DFT results

Compound & Symmetry & System & Theory & Calculated band gap [eV] \\
\hline
RhAs & - & thin film exposing the (100) face, ~11 Å thick, outermost As replaced by Sb & HSE06 & 0.0 \\
K$_{2}$O & P4$_{2}$/mnm & - & mTASK & 4.6 \\
Ti$_{2}$N (10$\bar{1}$1) surface & P$\bar{3}$1m & slab thickness = 9.7 Å & HSE06 & 0.0 \\
Sc3SnO & P4/mbm & (100) surface, 9.2 Å film & r2SCAN & 0.0 \\